Computed values

CCa2CoZn (space group P4/mmm, No. 123) by r²SCAN -> resistivity × MFP, worst axis 30.8 ×10⁻¹⁶ Ω m²